Simulation summary

| compound | case | method | remark | result |
|---|---|---|---|---|
| polar Pca2₁ HfO₂ containing Tb on 6.25% of cation sites together with compensating O-site vacancies on 1.56% of O sites | stress-free, one quasi-random Hf30Tb2O63 cell | DFT-r2SCAN | - | mean static permittivity (at fixed strain) 21.9; static permittivity along the long axis a (at fixed strain) 19.3; static permittivity along b (at fixed strain) 23.3; static permittivity along the polar axis c (at fixed strain) 23.0 |
| Be-doped rock-salt SrO (4 Be replacing Sr in 16 formula units) | one quasi-random cell, stress-free, space group P1, pseudocubic axes a ≤ b ≤ c, single domain at 0 K and fixed strain | DFT-PBEsol | the same calculation in r2SCAN+rVV10 missed its lab check | mean static permittivity 12.8; static permittivity along a 11.2; static permittivity along b 13.9; static permittivity along c 13.4 |
| t-ZrO₂ (space group P42/nmc) co-doped with 3.12% Y and 3.12% Gd on cation sites plus 1.56% compensating V_O per O site | stress-free, one quasi-random Zr30YGdO63 cell | DFT-PBEsol | the same calculation in r2SCAN+rVV10 missed its lab check | mean static permittivity (at fixed strain) 43.6; lowest principal static permittivity (at fixed strain) 22.7; middle principal static permittivity (at fixed strain) 53.1; highest principal static permittivity (at fixed strain) 55.0 |
| anatase TiO2 with 3 B for Ti and 1 interstitial B in 12 formula units | lowest arrangement found, stress-free, space group P1, the ideal anatase cell's axes a ≤ b, single domain at 0 K and fixed strain | r2SCAN+rVV10 with PBEsol's Born charges and ε∞ | this method missed its lab check | mean static permittivity 22.4; static permittivity along a 24.9; static permittivity along b 26.1; static permittivity along c 16.4 |